First-principles data

1. amorphous InGaZnO4 of low density (5.53 g/cm³), O atom (bonded to 4 Zn at 1.87 to 2.02 Å), defect-free, quenched sample 5: HSE06 on r2SCAN geometries (remark: such values missed their lab check; a learned potential made the glass) quadrupole coupling C_Q of ¹⁷O 2.18 MHz
2. H–Si(100)(2×1) with one Si–H bond per dimer atom, Al atom (bonded to H and 3 Cl) of intact adsorbed AlCl3, coverage 0.85 per nm²: r2SCAN on r2SCAN+rVV10 geometries Bader charge of Al (ground state) 2.36 e, Bader charge of Al (with the core hole, counting its charge) 2.45 e, adsorbate's gain of Bader electrons with the core hole (which overstates the charge transfer) 0.21
3. hydroxylated bixbyite In2O3(111) with 3.4 bridging OH/nm², reaction O-H* + ZnCl2 → O-ZnCl* + HCl (first ligand exchange), 1.78 nm² cell: HSE06-D3(BJ)//r2SCAN+rVV10 (remark: r2SCAN+rVV10 missed its lab check on barriers) activation barrier (from the adsorbed state) 2.31 eV, transition-state energy (relative to the separated reactants) -0.28 eV, reverse barrier (from an intermediate) 0.49 eV, overall barrier (largest rise from any state to a later one, desorption included) 2.44 eV
4. a single Ru adatom on two layers of pseudomorphic Ir on Ru(0001): r2SCAN+rVV10 (remark: the program warned about an electronic state; functionals disagree on its spin; the added element's arrangement is assumed) distance to the nearest Ir atom (at the easiest hop's saddle) 2.39 Å, height above the clean surface's outermost atom (at the easiest hop's saddle) 1.90 Å, Bader charge (at the easiest hop's saddle) 0.37 e, magnitude of its Hirshfeld spin moment (at the easiest hop's saddle) 2.34 μB
5. Et2S adsorbed on α-cristobalite SiO2(101) with 4.9 single silanols per nm², coverage 0.61 per nm², intact: r2SCAN+rVV10 net Bader charge on the adsorbate 0.08 e, vacuum level shift on adsorption -0.07 eV
6. TaSi2(10-12) slab with one Sb atom substituted at the Ta site 4.2 Å below its Si-terminated surface: BEEF-vdW on rescaled rev-vdW-DF2 geometries (remark: the same calculation in rev-vdW-DF2 missed its lab check on pure metals; metastable, as a structure with a displaced host atom lies lower) substitution energy (Sb taken from gaseous SbH3 minus 3/2 H2, Ta returned to solid Ta) 4.00 eV
7. adsorbate-free Cu(111) surface, ordered monolayer of the sulfonic acid C4H10O3S (R-SO3H → RSO3* + ½ H2, R = butyl), 5.21 molecules per nm², 2 per cell: rev-vdW-DF2 (remark: not checked against measurements) reaction energy per molecule (from the uncoated surface and the gas, negative if favourable) -1.15 eV, reaction energy per area (from the uncoated surface and the gas, negative if favourable) -6.0 eV/nm², work function of the uncoated surface 5.07 eV
8. hydroxylated monoclinic HfO2(-111) surface (2.3 terminal OH/nm², 2.3 bridging OH/nm²), C atom (in C6H15O3Si; bonded to 3 H and C; one of 3 alike) of the adsorbed product of the step O-H* + Si(OEt)4 → O-Si(OEt)3* + EtOH, coverage 0.76 per nm²: r2SCAN+rVV10 (remark: the product may have lower forms) bond length C-H 1.09 Å, bond length C-C 1.51 Å, height above the adsorbate-free surface's top heavy atom 2.0 Å
9. β-trisilicon tetranitride, complex formed by an interstitial H atom and B substituting for Si (H_i–B_Si), charge -1, spin 1/2, about C1 symmetry, nucleus: B with 4 N at 1.60 to 1.62 Å, part of the defect, 2.94 Å from the atom with the most spin: DD-PBE0 on HSE06 geometries (remark: this charge is never the stable one) isotropic ¹¹B hyperfine coupling a -0.05 MHz, axial ¹¹B hyperfine coupling b (A∥ = a + 2b) 0.86 MHz, quadrupole coupling eQVzz/h of ¹¹B -0.30 MHz, net spin on the atom (in its Voronoi cell) 0.000 electrons
10. amorphous oxide of In and Ga in the atomic ratio 1:1, 36 Ga atoms, defect-free, quenched sample 3: DFT-r2SCAN (remark: such values missed their lab check; a learned potential made the glass) mean size of the quadrupole coupling C_Q of ⁷¹Ga (over all) 15.7 MHz, mean size of the quadrupole coupling C_Q of ⁷¹Ga (over the 23 bonded to 4 O) 14.9 MHz, mean size of the quadrupole coupling C_Q of ⁷¹Ga (over the 11 bonded to 5 O) 15.9 MHz
11. CH3N(C)CH adsorbate on Rh(111): RPBE//rev-vdW-DF2 (remark: the same calculation in rev-vdW-DF2 missed its lab check) formation energy (against CH4(g), NH3(g) and H2(g)) 4.84 eV
12. CH2CHC* → CHCHC* + H* on the Si-terminated C54-TiSi2(111) surface: RPBE//rev-vdW-DF2 (remark: not checked against measurements) reaction energy (each species adsorbed separately) 0.25 eV